DSH gives FrCu3S2 (P-3m1) a calculated widest gap near the Fermi level of 3.900 eV and a calculated gap between filled and empty levels of 3.900 eV.
r2SCAN+D3(BJ)-ATM+SOC predicts that a neutral vacancy on the copper sublattice in SrCu2Al3 (Cmcm) (24-atom cell, from the pure elements) (remark: doubtful: it includes the strain energy of another functional's geometry) has a formation energy of 1.62 eV.
TASK gives the (100) surface of KSnH (Ama2) (9.3 Å film) a calculated smallest direct gap of 0.620 eV.
sX-LDA predicts that Al5P2Sb3 (100) (Imm2) (8.3 Å film) has a calculated smallest direct gap of 1.377 eV.
HSE06 gives gold substituting for magnesium in Mg2CdS2Se (Cmc21) (1 in 12) a substitution energy of 4.27 eV.
r2SCAN predicts that a slab model of the (010) surface of Al2Cu (about 8 Å thick ({110} on the underlying cubic axes)) has a work function of 4.31 eV.
HSE06 gives Nb4Ru5Zn (101) (P4/mmm) (12.3 Å film) a density of states within about 0.2 eV of the Fermi level of 0.307 states/eV per atom.
LDA gives Ti3AlN (Cmcm) (remark: doubtful: it includes the strain energy of another functional's geometry) a formation energy of -1.16 eV per atom.
LDA predicts that a neutral Pb-on-Fe antisite in LiFePb2O6 (R3) (40-atom cell, from the pure elements) (remark: doubtful: it includes the strain energy of another functional's geometry) has a formation energy of 2.59 eV.
LDA predicts that Bi substituting for Te in HfSTe (P-3m1) (1 in 8) (remark: doubtful: it includes the strain energy of another functional's geometry) has a substitution energy of 1.37 eV.
HSE06 predicts that a slab model of the (001) surface of MoNiB2 (about 13 Å thick (on the ordered crystal's own axes), with Pt for the outermost Ni) has a calculated band gap of 0.00 eV.
PBEsol gives a neutral silicon self-interstitial in FeB-type HfSi (32-atom cell, Si-rich) a formation energy of 4.34 eV.
r2SCAN gives tantalum substituting for niobium (site 2 of 3) in Nb5Ir4Zn (P4/mmm) (1 in 20) a lattice constant a of 2.861 Å, a lattice constant c of 19.39 Å, a mean distance from the doped site to its 12 nearest neighbours of 2.820 Å and a change in volume per atom of 0.007 %.
optB88-vdW predicts that Cu2HfS3 (P21/m) (remark: doubtful) has an electron effective mass of 1.03 electron masses.
r2SCAN predicts that EuCrO3 (Pnma) (remark: not the ground state) has a density of states within about 0.4 eV of the Fermi level of 0.630 states/eV per atom, a spin polarisation near the Fermi level of 100 % and a largest spin moment on one atom of 6.247 μB.
r2SCAN predicts that TaReSi (P-62m) has a volume of 14.7 Å³ per atom.
HSE06 predicts that U3PdPt2In3 (P-6) (remark: doubtful: it includes the strain energy of another functional's geometry) has a formation energy of -0.88 eV per atom.
HSE06 gives Al substituting for Se in BiSeO3Cl (P212121) (1 in 4) a substitution energy of -2.16 eV.
r2SCAN predicts that a neutral Cs interstitial in CsRbHgF6 (P3m1) (27-atom cell, from the pure elements) has a formation energy of -2.61 eV.
r2SCAN+D3(BJ) gives a sheet of HfZr4Se10 (C2/m) (2 layers) an electron affinity of 5.16 eV.
r2SCAN+D3(BJ)-ATM+SOC gives Sr4SbBr5 (010) (C2/m) (9.2 Å film) (remark: doubtful: it includes the strain energy of another functional's geometry) a surface energy of 0.47 J/m².
PBEsol gives mercury substituting for gallium in Ca4Ag2InGa (R-3m) (1 in 4) a density of states within about 0.4 eV of the Fermi level of 0.628 states/eV per atom.
vdW-DF3-opt1 gives BaZrIr (P4/nmm) a density of states within about 0.2 eV of the Fermi level of 0.989 states/eV per atom.
r2SCAN predicts that Fe2Pt3Al (Cmmm) has a magnetic moment of 1.15 μB per atom.